First-principles data

## amorphous TiN with one Ti atom replaced by Ge, averaged over sites
r²SCAN results
remark: not checked against measurements; a learned potential made the glass; some hops differ from the host atom's; some hops don't start from their lowest state; sites were chosen for an easy hop of the host's atom
solute–vacancy binding energy for an adjacent Ti vacancy (positive = attraction): 0.17 eV
relative activation energy for vacancy hopping vs Ti (barrier difference less binding): -0.67 eV

## amorphous Ti35Al15N50 with one Ti atom replaced by Al, averaged over sites
RPBE on r2SCAN geometries results
remark: not checked against measurements; a learned potential made the glass; sites were chosen for an easy hop of the host's atom
solute–vacancy binding energy for an adjacent Ti vacancy (positive = attraction): 0.07 eV

## amorphous Ti42C17N41 with one Ti atom replaced by Re, averaged over sites
r²SCAN results
remark: not checked against measurements; a learned potential made the glass; sites were chosen for an easy hop of the host's atom
solute–vacancy binding energy for an adjacent Ti vacancy (positive = attraction): 0.11 eV
migration barrier into a neighboring Ti vacancy: 1.99 eV
relative activation energy for vacancy hopping vs Ti (barrier difference less binding): 0.48 eV

## amorphous Ti42C17N41 with one Ti atom replaced by Be, averaged over sites
PBEsol on r2SCAN geometries results
remark: not checked against measurements; a learned potential made the glass; some hops differ from the host atom's; sites were chosen for an easy hop of the host's atom
solute–vacancy binding energy for an adjacent Ti vacancy (positive = attraction): 0.18 eV
relative activation energy for vacancy hopping vs Ti (barrier difference less binding): -0.55 eV

## amorphous Ti42Si8N50 with one Ti atom replaced by Mo, averaged over sites
r²SCAN results
remark: not checked against measurements; a learned potential made the glass; sites were chosen for an easy hop of the host's atom
solute–vacancy binding energy for an adjacent Ti vacancy (positive = attraction): 0.11 eV
migration barrier into a neighboring Ti vacancy: 1.61 eV

## amorphous TiN with one Ti atom replaced by Al, averaged over sites
PBEsol on r2SCAN geometries results
remark: not checked against measurements; a learned potential made the glass; some hops differ from the host atom's; some hops don't start from their lowest state; sites were chosen for an easy hop of the host's atom
solute–vacancy binding energy for an adjacent Ti vacancy (positive = attraction): 0.24 eV
relative activation energy for vacancy hopping vs Ti (barrier difference less binding): -1.02 eV

## amorphous Ti42Si8N50 with one Ti atom replaced by Au, averaged over sites
PBEsol on r2SCAN geometries results
remark: not checked against measurements; a learned potential made the glass; some hops differ from the host atom's; some hops don't start from their lowest state; sites were chosen for an easy hop of the host's atom
solute–vacancy binding energy for an adjacent Ti vacancy (positive = attraction): 0.23 eV

## amorphous Ti42Si8N50 with one Ti atom replaced by Si, averaged over sites
PBEsol on r2SCAN geometries results
remark: not checked against measurements; a learned potential made the glass; some hops differ from the host atom's; sites were chosen for an easy hop of the host's atom
solute–vacancy binding energy for an adjacent Ti vacancy (positive = attraction): 0.41 eV

## amorphous Ti42C17N41 with one Ti atom replaced by Sb, averaged over sites
r²SCAN results
remark: not checked against measurements; a learned potential made the glass; some hops differ from the host atom's; sites were chosen for an easy hop of the host's atom
solute–vacancy binding energy for an adjacent Ti vacancy (positive = attraction): 1.02 eV
relative activation energy for vacancy hopping vs Ti (barrier difference less binding): -1.45 eV

## amorphous Ti42C17N41 with one Ti atom replaced by Ag, averaged over sites
PBEsol on r2SCAN geometries results
remark: not checked against measurements; a learned potential made the glass; some hops differ from the host atom's; only 2 sites gave a value; sites were chosen for an easy hop of the host's atom
solute–vacancy binding energy for an adjacent Ti vacancy (positive = attraction): 0.70 eV

## W on Ti's site in amorphous TiN, mean over sites
RPBE on r2SCAN geometries results
remark: not checked against measurements; a learned potential made the glass; sites were chosen for an easy hop of the host's atom
solute–vacancy binding energy for an adjacent Ti vacancy (positive = attraction): 0.00 eV

## Ag on Ti's site in amorphous TiSi, mean over sites
PBEsol on r2SCAN geometries results
remark: not checked against measurements; a learned potential made the glass; some hops differ from the host atom's; sites were chosen for an easy hop of the host's atom
solute–vacancy binding energy for an adjacent Ti vacancy (positive = attraction): 0.09 eV

## amorphous Ti47N33O20 with one Ti atom replaced by Ta, averaged over sites
PBEsol on r2SCAN geometries results
remark: not checked against measurements; a learned potential made the glass; sites were chosen for an easy hop of the host's atom
solute–vacancy binding energy for an adjacent Ti vacancy (positive = attraction): 0.10 eV
migration barrier into a neighboring Ti vacancy: 1.31 eV
relative activation energy for vacancy hopping vs Ti (barrier difference less binding): 0.16 eV

## amorphous Ti42C17N41 with one Ti atom replaced by Si, averaged over sites
RPBE on r2SCAN geometries results
remark: not checked against measurements; a learned potential made the glass; some hops differ from the host atom's; sites were chosen for an easy hop of the host's atom
solute–vacancy binding energy for an adjacent Ti vacancy (positive = attraction): 0.10 eV

## amorphous Ti47N33O20 with one Ti atom replaced by Ir, averaged over sites
PBEsol on r2SCAN geometries results
remark: not checked against measurements; a learned potential made the glass; some hops don't start from their lowest state; sites were chosen for an easy hop of the host's atom
solute–vacancy binding energy for an adjacent Ti vacancy (positive = attraction): -0.27 eV
migration barrier into a neighboring Ti vacancy: 1.24 eV
relative activation energy for vacancy hopping vs Ti (barrier difference less binding): 0.42 eV

## Pd on Ti's site in amorphous TiN, mean over sites
RPBE on r2SCAN geometries results
remark: not checked against measurements; a learned potential made the glass; sites were chosen for an easy hop of the host's atom
solute–vacancy binding energy for an adjacent Ti vacancy (positive = attraction): -0.33 eV

## amorphous Ti42Si8N50 with one Ti atom replaced by Al, averaged over sites
r²SCAN results
remark: not checked against measurements; a learned potential made the glass; some hops differ from the host atom's; sites were chosen for an easy hop of the host's atom
solute–vacancy binding energy for an adjacent Ti vacancy (positive = attraction): 0.36 eV

## amorphous Ti42C17N41 with one Ti atom replaced by Mg, averaged over sites
r²SCAN results
remark: not checked against measurements; a learned potential made the glass; some hops differ from the host atom's; sites were chosen for an easy hop of the host's atom
solute–vacancy binding energy for an adjacent Ti vacancy (positive = attraction): 0.18 eV
relative activation energy for vacancy hopping vs Ti (barrier difference less binding): -1.10 eV

## amorphous Ti42C17N41 with one Ti atom replaced by Ru, averaged over sites
RPBE on r2SCAN geometries results
remark: not checked against measurements; a learned potential made the glass; sites were chosen for an easy hop of the host's atom
solute–vacancy binding energy for an adjacent Ti vacancy (positive = attraction): 0.08 eV
migration barrier into a neighboring Ti vacancy: 1.12 eV
relative activation energy for vacancy hopping vs Ti (barrier difference less binding): -0.29 eV

## amorphous TiSi with one Ti atom replaced by Si, averaged over sites
RPBE on r2SCAN geometries results
remark: not checked against measurements; a learned potential made the glass; some hops differ from the host atom's; sites were chosen for an easy hop of the host's atom
solute–vacancy binding energy for an adjacent Ti vacancy (positive = attraction): -0.22 eV
relative activation energy for vacancy hopping vs Ti (barrier difference less binding): -0.27 eV

## amorphous TiN with one Ti atom replaced by Rh, averaged over sites
r²SCAN results
remark: not checked against measurements; a learned potential made the glass; sites were chosen for an easy hop of the host's atom
solute–vacancy binding energy for an adjacent Ti vacancy (positive = attraction): -0.30 eV
migration barrier into a neighboring Ti vacancy: 0.62 eV
relative activation energy for vacancy hopping vs Ti (barrier difference less binding): -0.55 eV

## amorphous TiN with one Ti atom replaced by Ta, averaged over sites
RPBE on r2SCAN geometries results
remark: not checked against measurements; a learned potential made the glass; sites were chosen for an easy hop of the host's atom
solute–vacancy binding energy for an adjacent Ti vacancy (positive = attraction): 0.05 eV
migration barrier into a neighboring Ti vacancy: 1.87 eV
relative activation energy for vacancy hopping vs Ti (barrier difference less binding): 0.53 eV

## Mo on Ti's site in amorphous Ti35Al15N50, mean over sites
RPBE on r2SCAN geometries results
remark: not checked against measurements; a learned potential made the glass; some hops differ from the host atom's; sites were chosen for an easy hop of the host's atom
solute–vacancy binding energy for an adjacent Ti vacancy (positive = attraction): -0.07 eV

## amorphous Ti42C17N41 with one Ti atom replaced by Ga, averaged over sites
RPBE on r2SCAN geometries results
remark: not checked against measurements; a learned potential made the glass; some hops differ from the host atom's; sites were chosen for an easy hop of the host's atom
solute–vacancy binding energy for an adjacent Ti vacancy (positive = attraction): 0.43 eV

## amorphous TiN with one Ti atom replaced by Ag, averaged over sites
PBEsol on r2SCAN geometries results
remark: not checked against measurements; a learned potential made the glass; some hops differ from the host atom's; sites were chosen for an easy hop of the host's atom
solute–vacancy binding energy for an adjacent Ti vacancy (positive = attraction): -0.12 eV

## amorphous TiB2 with one Ti atom replaced by Ir, averaged over sites
RPBE on r2SCAN geometries results
remark: not checked against measurements; a learned potential made the glass; some hops differ from the host atom's; sites were chosen for an easy hop of the host's atom
solute–vacancy binding energy for an adjacent Ti vacancy (positive = attraction): 0.06 eV
relative activation energy for vacancy hopping vs Ti (barrier difference less binding): -0.43 eV

## amorphous Ru50Ti50 with one Ti atom replaced by Al, averaged over sites
PBEsol on r2SCAN geometries results
remark: not checked against measurements; a learned potential made the glass; only 1 site gave a value; sites were chosen for an easy hop of the host's atom
solute–vacancy binding energy for an adjacent Ti vacancy (positive = attraction): 0.07 eV
migration barrier into a neighboring Ti vacancy: 1.09 eV

## V on Ti's site in amorphous Ti42C17N41, mean over sites
RPBE on r2SCAN geometries results
remark: not checked against measurements; a learned potential made the glass; sites were chosen for an easy hop of the host's atom
solute–vacancy binding energy for an adjacent Ti vacancy (positive = attraction): 0.10 eV
migration barrier into a neighboring Ti vacancy: 1.59 eV
relative activation energy for vacancy hopping vs Ti (barrier difference less binding): 0.16 eV

## amorphous Ti47N33O20 with one Ti atom replaced by Ag, averaged over sites
PBEsol on r2SCAN geometries results
remark: not checked against measurements; a learned potential made the glass; some hops don't start from their lowest state; some hops differ from the host atom's; sites were chosen for an easy hop of the host's atom
solute–vacancy binding energy for an adjacent Ti vacancy (positive = attraction): 0.13 eV

## amorphous Ti42C17N41 with one Ti atom replaced by Ir, averaged over sites
RPBE on r2SCAN geometries results
remark: not checked against measurements; a learned potential made the glass; some hops differ from the host atom's; sites were chosen for an easy hop of the host's atom
solute–vacancy binding energy for an adjacent Ti vacancy (positive = attraction): -0.09 eV
relative activation energy for vacancy hopping vs Ti (barrier difference less binding): -0.22 eV

## amorphous Ti47N33O20 with one Ti atom replaced by Cu, averaged over sites
r²SCAN results
remark: not checked against measurements; a learned potential made the glass; only 2 sites gave a value; sites were chosen for an easy hop of the host's atom
solute–vacancy binding energy for an adjacent Ti vacancy (positive = attraction): 0.07 eV

## amorphous TiN with one Ti atom replaced by Si, averaged over sites
PBEsol on r2SCAN geometries results
remark: not checked against measurements; a learned potential made the glass; sites were chosen for an easy hop of the host's atom
solute–vacancy binding energy for an adjacent Ti vacancy (positive = attraction): 0.38 eV
migration barrier into a neighboring Ti vacancy: 0.95 eV
relative activation energy for vacancy hopping vs Ti (barrier difference less binding): -0.83 eV